First-principles data

Q: What does r²SCAN give for cubic La-Pd-Al compound La4PdAl12 [Im-3m]?
A: The interband ε2 (3 eV) is 17 and the interband ε2 (5 eV) is 8.0.

Q: What does r²SCAN give for hexagonal tantalum vanadium boride (Ta2VB6) [P6/mmm]?
A: The interband ε2 (3 eV) is 10 and the interband ε2 (5 eV) is 8.8.

Task: estimate the r²SCAN result for tetragonal Pd-Pt-Zn compound Pd2PtZn [P4/mmm].
Answer: interband ε2 (3 eV) 11 and interband ε2 (5 eV) 6.2

Q: What does r²SCAN give for ScTiRh6 [P4/mmm]?
A: The interband ε2 (0.5 eV) is 49, the interband ε2 (0.75 eV) is 43, the interband ε2 (1 eV) is 69, the interband ε2 (1.25 eV) is 65, the interband ε2 (1.5 eV) is 45 and the interband ε2 (2 eV) is 30.